First-principles data

HSE06, with r2SCAN's spin-orbit correction predicts that HgCd₂Te₃ [Imm2, No. 44] has a calculated photodiode band gap of 0.86 eV.